{"compound": "monoclinic Mg2K2TeO6", "space_group": "C2/m", "method": "r2SCAN shifted to the HSE06 gap", "direct absorption onset at α = 1 μm⁻¹ [eV]": 5.55, "theoretical absorption onset relative to the band gap [eV]": 0.58, "direct absorption onset at α = 10 μm⁻¹ [eV]": 5.84, "α at 589 nm (direct transitions only) [per μm]": 0.00, "ideal solar cell efficiency for a 0.5 μm thick absorber with direct absorption only [%]": 0.0}
{"compound": "hexagonal Al3PtPd2Zr3", "space_group": "P-62m", "method": "r²SCAN", "nearest-neighbour Pt–Al distance [angstrom]": 2.57, "nearest-neighbour Pd–Al distance [angstrom]": 2.70, "nearest-neighbour Zr–Pd distance [angstrom]": 2.83}